First-principles data

MACE-MPA-0 (machine-learned potential) run on MoNiSi (F-43m), on the lattice of NbNiSi finished: modulus of rigidity (Hill average) = 46.61 GPa, VRH-averaged elastic modulus E = 128.1 GPa, elastic stiffness coefficient c11 = 227.1 GPa, elastic stiffness coefficient c12 = 139.8 GPa, elastic stiffness coefficient c44 = 48.73 GPa, Voigt-Reuss-Hill Poisson ratio ν_VRH = 0.374
GGA-PBEsol run on monoclinic CO8Si3 (C2, no. 5) (remark: without LO-TO splitting) finished: highest optical phonon frequency at Γ = 1172 cm^-1
PBE+D3(BJ) run on CuBr2 (C2/m), -1.6% biaxial strain in the (001) plane finished: theoretical band-gap energy = 0.00 eV
CHGNet 0.3.0 (machine-learned potential) run on Ni4B3 (C2/c), -2% biaxial strain in the (100) plane finished: energy difference ΔE with respect to the unstrained lattice = 2.823 meV atom⁻¹, average in-plane stress (tensile positive) = -3.134 GPa
MACE-MPA-0 (machine-learned potential) run on Au4PbSnP4 (Amm2), -1.5% biaxial strain in the (001) plane finished: energy difference ΔE with respect to the unstrained lattice = 4.364 meV atom⁻¹, average in-plane stress (tensile positive) = -2.232 GPa
LDA run on α-NiS (P63/mmc) finished: average DOS within approximately ±0.2 eV of the Fermi level = 0.604 states/eV per atom
GGA-PBE run on trigonal MoN2Zr (P-3m1, no. 164) finished: average DOS within approximately ±0.2 eV of the Fermi level = 0.329 states/eV per atom
GGA-PBEsol run on tetragonal AuLiSe (P4/mmm, no. 123) finished: formation energy per atom = -0.33 eV/atom
GGA-PBE run on tetragonal ordered Sn0.2Si0.8C (I-4m2, no. 119), +1.5% biaxial strain in the (001) plane, other dimensions held (remark: doubtful) finished: relative permittivity ε_r (electronic contribution, averaged over directions) = 7.723, static refractive index n(0) averaged over directions = 2.779
BLYP run on Pb2SSe (P4/mmm), +1% uniaxial strain along [001] finished: energy difference ΔE with respect to the unstrained lattice = 0.832 meV atom⁻¹, uniaxial stress (tension positive) = 0.894 GPa
GGA-PBE run on CdZn3S3Se (Cm), +0.8% biaxial strain in the (001) plane finished: theoretical min. direct gap = 1.436 eV
GGA-PBEsol run on orthorhombic AsPRb2V (Immm, no. 71) finished: theoretical band-gap energy = 0.00 eV